Computed values

The reaction O-Mn(iPr-amd)* + H2O + H2O → O-Mn(OH)* + HiPr-amd + H2O (co-reactant's ligand exchange; following O-H* + Mn(iPr-amd)2 → O-Mn(iPr-amd)* + HiPr-amd; the grafted Mn is bonded to one O and one OH of the surface; iPr-amd = N,N'-diisopropylacetamidinato) on hydroxylated α-cristobalite SiO₂(101) with 4.9 single silanols per nm² (surface supercell of 1.63 nm²) was studied in r²SCAN+rVV10, where its transition-state interatomic distance of the H–O bond made in the reaction equals 1.28 Å, its transition-state interatomic distance of the H–N bond made in the reaction equals 1.27 Å, its transition-state interatomic distance of the Mn–O bond made in the reaction equals 2.12 Å, its transition-state interatomic distance of the O–H bond broken in the reaction, smaller of two values equals 1.14 Å, its transition-state interatomic distance of the O–H bond broken in the reaction, larger of two values equals 1.24 Å and its transition-state interatomic distance of the Mn–N bond broken in the reaction, smaller of two values equals 2.14 Å.

Within r²SCAN+rVV10, the reaction Si-H* + PO(OMe)3 → Si-PO(OMe)2* + MeOH (ligand exchange on a hydrogen-ended surface) on H/Si(100)-(2×1) with one H at each end of every dimer (simulation cell of area 1.18 nm²) is found to have a TS bond length of the new H-O bond of 1.03 Å, a TS bond length of the new P-Si bond of 2.97 Å, a TS bond length of the scissile Si-H bond of 2.09 Å, a TS bond length of the scissile P-O bond of 1.84 Å and a lower bound on the imaginary frequency of the transition state of 243 cm⁻¹.

The reaction H2O → OH* + H* (dissociative adsorption) on clean Au(111) (surface supercell of 1.16 nm²) was studied in r²SCAN+rVV10, where its TS bond length of the H–O bond that is cleaved equals 1.71 Å and its lower bound on the imaginary frequency of the transition state equals 578 cm⁻¹.

Within r²SCAN+rVV10, the reaction NH3 → NH2* + H* (dissociative adsorption) on bare monoclinic HfO2(-111) (1.31 nm² cell) is found to have a TS bond length of the new H-O bond of 1.10 Å, a TS bond length of the new N-Hf bond of 2.17 Å, a TS bond length of the scissile H-N bond of 1.54 Å and a lower bound on the imaginary frequency of the transition state of 218 cm⁻¹.